Simulation summary

Q: What does optB86b-vdW on r2SCAN geometries give for Li impurity in hexagonal MoP (space group P-6m2, hexagonal) (rich limits set by the pure elements or spontaneous vacancies, ignoring other compounds) (remark: not checked against measurements)?
A: The equilibrium activation energy of diffusion as an interstitial, from its most stable site (Mo-rich) is 2.88 eV and the equilibrium activation energy of diffusion as an interstitial, from its most stable site (P-rich) is 4.25 eV.

Task: estimate the optB86b-vdW on r2SCAN geometries result for Re impurity in cubic NiSi2 (space group Fm-3m, cubic) (rich limits set by the pure elements or spontaneous vacancies, ignoring other compounds) (remark: not checked against measurements).
Answer: equilibrium activation energy of diffusion as an interstitial, from its most stable site (Ni-rich) 4.72 eV and equilibrium activation energy of diffusion as an interstitial, from its most stable site (Si-rich) 5.70 eV

Q: What does PBEsol on r2SCAN geometries give for Ru impurity in hexagonal TaN (space group P-62m, hexagonal) (rich limits set by the pure elements or spontaneous vacancies, ignoring other compounds) (remark: not checked against measurements; may not be converged with the cell's size; this route is in doubt)?
A: The equilibrium activation energy of diffusion as an interstitial, from its most stable site (Ta-rich) is 6.69 eV and the equilibrium activation energy of diffusion as an interstitial, from its most stable site (N-rich) is 9.38 eV.

Q: What does RPBE on r2SCAN geometries give for Ti impurity in cubic RuSi (space group Pm-3m, cubic) (rich limits set by the pure elements or spontaneous vacancies, ignoring other compounds) (remark: not checked against measurements)?
A: The equilibrium activation energy of diffusion as an interstitial, from its most stable site (Ru-rich) is 8.39 eV and the equilibrium activation energy of diffusion as an interstitial, from its most stable site (Si-rich) is 7.92 eV.

Q: What does optB86b-vdW on r2SCAN geometries give for Rh impurity in tetragonal MoSi2 (space group I4/mmm, tetragonal) (rich limits set by the pure elements or spontaneous vacancies, ignoring other compounds) (remark: not checked against measurements; may not be converged with the cell's size; this route is in doubt)?
A: The equilibrium activation energy of diffusion as an interstitial, from its most stable site (Mo-rich) is 5.46 eV and the equilibrium activation energy of diffusion as an interstitial, from its most stable site (Si-rich) is 6.84 eV.

Task: estimate the r2SCAN meta-GGA result for Nb impurity in tetragonal WSi2 (space group I4/mmm, tetragonal) (rich limits set by the pure elements or spontaneous vacancies, ignoring other compounds) (remark: not checked against measurements; may not be converged with the cell's size; this route is in doubt).
Answer: equilibrium activation energy of diffusion as an interstitial, from its most stable site (W-rich) 10.25 eV and equilibrium activation energy of diffusion as an interstitial, from its most stable site (Si-rich) 11.18 eV

Task: estimate the optB86b-vdW on r2SCAN geometries result for Ga impurity in hexagonal TiB2 (space group P6/mmm, hexagonal) (rich limits set by the pure elements or spontaneous vacancies, ignoring other compounds) (remark: not checked against measurements; may not be converged with the cell's size; this route is in doubt).
Answer: equilibrium activation energy of diffusion as an interstitial, from its most stable site (Ti-rich) 9.42 eV and equilibrium activation energy of diffusion as an interstitial, from its most stable site (B-rich) 9.70 eV

Q: What does r2SCAN meta-GGA give for Pt impurity in hexagonal NbN (space group P-6m2, hexagonal) (rich limits set by the pure elements or spontaneous vacancies, ignoring other compounds) (remark: not checked against measurements)?
A: The equilibrium activation energy of diffusion as an interstitial, from its most stable site (Nb-rich) is 9.10 eV and the equilibrium activation energy of diffusion as an interstitial, from its most stable site (N-rich) is 11.76 eV.

Q: What does RPBE on r2SCAN geometries give for Pt impurity in orthorhombic ZrSi2 (space group Cmcm, orthorhombic) (rich limits set by the pure elements or spontaneous vacancies, ignoring other compounds) (remark: not checked against measurements)?
A: The equilibrium activation energy of diffusion as an interstitial, from its most stable site (Zr-rich) is 3.75 eV and the equilibrium activation energy of diffusion as an interstitial, from its most stable site (Si-rich) is 2.92 eV.

Task: estimate the optB86b-vdW on r2SCAN geometries result for Os impurity in cubic TiN (space group Fm-3m, cubic) (rich limits set by the pure elements or spontaneous vacancies, ignoring other compounds) (remark: not checked against measurements).
Answer: equilibrium activation energy of diffusion as an interstitial, from its most stable site (Ti-rich) 6.83 eV and equilibrium activation energy of diffusion as an interstitial, from its most stable site (N-rich) 9.35 eV

Q: What does PBEsol on r2SCAN geometries give for Ge impurity in cubic Mo3Si (space group Pm-3n, cubic) (rich limits set by the pure elements or spontaneous vacancies, ignoring other compounds) (remark: not checked against measurements; this route is in doubt)?
A: The equilibrium activation energy of diffusion as an interstitial, from its most stable site (Mo-rich) is 8.26 eV and the equilibrium activation energy of diffusion as an interstitial, from its most stable site (Si-rich) is 6.78 eV.

Task: estimate the optB86b-vdW on r2SCAN geometries result for Be impurity in trigonal Ta2N (space group P-31m, trigonal) (rich limits set by the pure elements or spontaneous vacancies, ignoring other compounds) (remark: not checked against measurements).
Answer: equilibrium activation energy of diffusion as an interstitial, from its most stable site (Ta-rich) 3.50 eV and equilibrium activation energy of diffusion as an interstitial, from its most stable site (N-rich) 3.70 eV

Task: estimate the r2SCAN meta-GGA result for dissolved In in Ni2Si (space group Pnma) (rich limits set by the pure elements or spontaneous vacancies, ignoring other compounds) (remark: not checked against measurements).
Answer: equilibrium activation energy of diffusion as an interstitial, from its most stable site (Ni-rich) 6.60 eV and equilibrium activation energy of diffusion as an interstitial, from its most stable site (Si-rich) 5.02 eV

Task: estimate the PBEsol on r2SCAN geometries result for Hf impurity in tetragonal Ta4N5 (space group I4/m, tetragonal) (rich limits set by the pure elements or spontaneous vacancies, ignoring other compounds) (remark: not checked against measurements).
Answer: equilibrium activation energy of diffusion as an interstitial, from its most stable site (Ta-rich) 6.01 eV and equilibrium activation energy of diffusion as an interstitial, from its most stable site (N-rich) 8.84 eV

Task: estimate the r2SCAN meta-GGA result for dissolved Ge in VN (space group P-6m2) (rich limits set by the pure elements or spontaneous vacancies, ignoring other compounds) (remark: not checked against measurements).
Answer: equilibrium activation energy of diffusion as an interstitial, from its most stable site (V-rich) 8.24 eV and equilibrium activation energy of diffusion as an interstitial, from its most stable site (N-rich) 10.30 eV

Task: estimate the RPBE on r2SCAN geometries result for Mn impurity in cubic W (space group Pm-3n, cubic) (remark: the same calculation in r2SCAN missed its lab check).
Answer: equilibrium activation energy of diffusion as an interstitial, from its most stable site 5.35 eV

Task: estimate the optB86b-vdW on r2SCAN geometries result for dissolved Sb in W2C (space group P-31m) (rich limits set by the pure elements or spontaneous vacancies, ignoring other compounds) (remark: not checked against measurements; a lower, disordered structure isn't counted; this route is in doubt).
Answer: equilibrium activation energy of diffusion as an interstitial, from its most stable site (W-rich) 4.65 eV and equilibrium activation energy of diffusion as an interstitial, from its most stable site (C-rich) 4.73 eV

Task: estimate the r2SCAN meta-GGA result for Os impurity in hexagonal NbSi2 (space group P6222, hexagonal) (rich limits set by the pure elements or spontaneous vacancies, ignoring other compounds) (remark: not checked against measurements).
Answer: equilibrium activation energy of diffusion as an interstitial, from its most stable site (Nb-rich) 3.50 eV and equilibrium activation energy of diffusion as an interstitial, from its most stable site (Si-rich) 5.10 eV

Task: estimate the PBEsol on r2SCAN geometries result for Fe impurity in hexagonal WC (space group P-6m2, hexagonal) (rich limits set by the pure elements or spontaneous vacancies, ignoring other compounds) (remark: not checked against measurements).
Answer: equilibrium activation energy of diffusion as an interstitial, from its most stable site (W-rich) 6.72 eV and equilibrium activation energy of diffusion as an interstitial, from its most stable site (C-rich) 7.21 eV

Task: estimate the r2SCAN meta-GGA result for Sb impurity in cubic ZrC (space group Fm-3m, cubic) (rich limits set by the pure elements or spontaneous vacancies, ignoring other compounds) (remark: not checked against measurements).
Answer: equilibrium activation energy of diffusion as an interstitial, from its most stable site (Zr-rich) 8.70 eV and equilibrium activation energy of diffusion as an interstitial, from its most stable site (C-rich) 8.24 eV

Task: estimate the optB86b-vdW on r2SCAN geometries result for Ta impurity in cubic NbC (space group Fm-3m, cubic) (rich limits set by the pure elements or spontaneous vacancies, ignoring other compounds) (remark: not checked against measurements; this route is in doubt).
Answer: equilibrium activation energy of diffusion as an interstitial, from its most stable site (Nb-rich) 12.00 eV and equilibrium activation energy of diffusion as an interstitial, from its most stable site (C-rich) 12.12 eV

Q: What does RPBE on r2SCAN geometries give for Ga impurity in hexagonal MoC (space group P-6m2, hexagonal) (rich limits set by the pure elements or spontaneous vacancies, ignoring other compounds) (remark: not checked against measurements)?
A: The equilibrium activation energy of diffusion as an interstitial, from its most stable site (Mo-rich) is 4.22 eV and the equilibrium activation energy of diffusion as an interstitial, from its most stable site (C-rich) is 4.59 eV.

Task: estimate the optB86b-vdW on r2SCAN geometries result for Os impurity in hexagonal HfB2 (space group P6/mmm, hexagonal) (rich limits set by the pure elements or spontaneous vacancies, ignoring other compounds) (remark: not checked against measurements; may not be converged with the cell's size; this route is in doubt).
Answer: equilibrium activation energy of diffusion as an interstitial, from its most stable site (Hf-rich) 8.37 eV and equilibrium activation energy of diffusion as an interstitial, from its most stable site (B-rich) 11.49 eV

Task: estimate the r2SCAN meta-GGA result for Mo impurity in tetragonal Nb4N3 (space group I4/mmm, tetragonal) (rich limits set by the pure elements or spontaneous vacancies, ignoring other compounds) (remark: not checked against measurements; this route is in doubt).
Answer: equilibrium activation energy of diffusion as an interstitial, from its most stable site (Nb-rich) 8.79 eV and equilibrium activation energy of diffusion as an interstitial, from its most stable site (N-rich) 10.42 eV

Task: estimate the optB86b-vdW on r2SCAN geometries result for Sb impurity in orthorhombic Mo2C (space group Pbcn, orthorhombic) (rich limits set by the pure elements or spontaneous vacancies, ignoring other compounds) (remark: not checked against measurements).
Answer: equilibrium activation energy of diffusion as an interstitial, from its most stable site (Mo-rich) 4.12 eV and equilibrium activation energy of diffusion as an interstitial, from its most stable site (C-rich) 4.40 eV

Q: What does r2SCAN meta-GGA give for Rh impurity in cubic Nb (space group Im-3m, cubic) (remark: this method missed its lab check)?
A: The equilibrium activation energy of diffusion as an interstitial, from its most stable site is 3.33 eV.